DFT results

formula	space group	system	functional	remark	result
CoAsO₄	C2/m, monoclinic	2D sheet, 4 layers thick	LDA	-	E_vac − E_VBM 7.44 eV
RhCo₃	R3̄m, rhombohedral	Co-site Ni (Ni_Co) (site 4 of 4), x_Ni = 16.7%	GGA-PBEsol	-	unit cell dimension a 2.547 Å; cell length c 48.81 Å; average of the 12 shortest interatomic distances from the doping site 2.564 Å; ΔV/V (per-atom volumes) -0.127 %
YPdSn	P31m	neutral Sn-on-Pd antisite (next to 3 Sn and 6 Y), 27-atom cell, from the pure elements	MACE-MPA-0 (machine-learned potential)	-	defect formation enthalpy ΔH_f 1.52 eV
ordered PtS₁.₅Se₀.₅	Cm, monoclinic	2D sheet, 1 monolayer	r²SCAN+D3(BJ)	doubtful	E_vac − E_VBM 6.60 eV